Q: What does DFT-r2SCAN give for a neutral Ge-site vacancy (site 4 of 7) in orthorhombic ordered Sn0.3125Ge0.6875 (No. 25) (cell size N_atoms = 32)?
A: The average DOS within approximately ±0.4 eV of the Fermi level is 0.180 states/eV per atom.

Task: estimate the DFT-PBE result for Br substituting for S (next to 6 W) in TiWCS (P-6m2) (1 in 8).
Answer: average DOS within approximately ±0.4 eV of the Fermi level 0.444 states/eV per atom

Q: What does DFT-r2SCAN give for CuCr2S4 (I41/amd)?
A: The average DOS within approximately ±0.4 eV of the Fermi level is 0.334 states/eV per atom, the spin polarization ratio near the Fermi energy is 71.38 % and the largest on-site spin moment is 2.603 μ_B.

Q: What does r2SCAN+rVV10 give for tetragonal ordered W0.875Mo0.125 (No. 115)?
A: The average DOS within approximately ±0.4 eV of the Fermi level is 0.396 states/eV per atom.

Q: What does DFT (LDA) give for Bi substituting for Pt in a sheet of PtSe2 (14.3% Bi) (remark: doubtful)?
A: The average DOS within approximately ±0.4 eV of the Fermi level is 0.145 states/eV per atom.

Q: What does DFT-r2SCAN give for FeSi-type rhodium germanide (remark: doubtful)?
A: The average DOS within approximately ±0.4 eV of the Fermi level is 0.272 states/eV per atom.

Task: estimate the DFT-r2SCAN result for a neutral Ni vacancy in NiS (P-3m1) (36-atom cell).
Answer: average DOS within approximately ±0.4 eV of the Fermi level 0.713 states/eV per atom

Task: estimate the WC result for body-centered cubic tungsten.
Answer: average DOS within approximately ±0.4 eV of the Fermi level 0.495 states/eV per atom

Task: estimate the MS2 result for trigonal TaWAl10 (No. 149) (remark: doubtful).
Answer: average DOS within approximately ±0.4 eV of the Fermi level 0.271 states/eV per atom

Task: estimate the DFT-r2SCAN result for cubic silver orthoarsenate (Ag3AsO4) (No. 218).
Answer: average DOS within approximately ±0.4 eV of the Fermi level 0.255 states/eV per atom

Task: estimate the DFT-PBE result for a neutral N vacancy (next to 1 Hf and 5 Ti) in HfTi4N5 (I4/m) (30-atom cell).
Answer: average DOS within approximately ±0.4 eV of the Fermi level 0.452 states/eV per atom

Q: What does DFT (LDA) give for Ni replacing Co in trigonal CoFe (No. 164) (biaxial ε∥ = +1.5% on (0001), 25% Ni) (remark: not the ground state; doubtful)?
A: The average DOS within approximately ±0.4 eV of the Fermi level is 1.558 states/eV per atom, the spin polarization ratio near the Fermi energy is -3.33 %, the net spin magnetisation per cell is 1.448 μ_B and the largest on-site spin moment is 1.378 μ_B.

Task: estimate the DFT-r2SCAN result for Sr2PdAu3Ge4 (C222).
Answer: average DOS within approximately ±0.4 eV of the Fermi level 0.361 states/eV per atom and formation energy referenced to the I4/mmm phases of SrPd2Ge2 and SrAu2Ge2 -1.559 meV/atom

Q: What does vdW-DF give for In replacing Al (site 1 of 2) in D022 vanadium trialuminide (No. 139) (1-in-27 replacement)?
A: The average DOS within approximately ±0.4 eV of the Fermi level is 0.263 states/eV per atom.

Task: estimate the DFT-PBE result for Sb replacing Ge (site 3 of 5) in trigonal Sn3Si3CGe5 (No. 156) (1-in-15 replacement).
Answer: average DOS within approximately ±0.4 eV of the Fermi level 0.171 states/eV per atom

Q: What does optB88-vdW give for Zr replacing Ta in monoclinic TaW3Mo2 (No. 8) (dopant: Zr, 25%) (remark: doubtful: the average over energy may be far from the value at the Fermi level itself, and can even change the other way)?
A: The average DOS within approximately ±0.4 eV of the Fermi level is 0.469 states/eV per atom.

Q: What does DFT-r2SCAN give for trigonal TaVSn2S6TeSe (No. 156)?
A: The average DOS within approximately ±0.4 eV of the Fermi level is 0.327 states/eV per atom, the spin polarization ratio near the Fermi energy is 35.46 % and the largest on-site spin moment is 1.409 μ_B.

Q: What does DFT-PBEsol give for As replacing In (site 2 of 2) in orthorhombic AuSn2In2 (No. 21) (dopant: As, 8.33%)?
A: The average DOS within approximately ±0.4 eV of the Fermi level is 0.411 states/eV per atom.

Q: What does DFT-PBEsol give for monoclinic MnCo3O4 (No. 12)?
A: The average DOS within approximately ±0.4 eV of the Fermi level is 0.741 states/eV per atom, the spin polarization ratio near the Fermi energy is -47.55 % and the largest on-site spin moment is 3.009 μ_B.

Task: estimate the DFT-PBE result for neutral antisite Be on the Ta sublattice in tetragonal BeTa2 (No. 140) (cell size N_atoms = 24).
Answer: average DOS within approximately ±0.4 eV of the Fermi level 0.687 states/eV per atom

Task: estimate the DFT-r2SCAN result for monoclinic NiCu2Al3 (No. 10).
Answer: average DOS within approximately ±0.4 eV of the Fermi level 0.201 states/eV per atom

Task: estimate the RPBE result for ZrTiN2 (R-3m).
Answer: average DOS within approximately ±0.4 eV of the Fermi level 0.381 states/eV per atom

Q: What does DFT-PBE give for a neutral O-site vacancy (next to 1 Nb and 1 Sn) in tetragonal Ba2NbSnO6 (No. 123) (cell size N_atoms = 30) (remark: doubtful)?
A: The average DOS within approximately ±0.4 eV of the Fermi level is 0.162 states/eV per atom.

Task: estimate the DFT (LDA) result for a neutral Nb vacancy (next to 3 S and 3 Se) in Nb2S3Se (P3m1) (24-atom cell).
Answer: average DOS within approximately ±0.4 eV of the Fermi level 0.569 states/eV per atom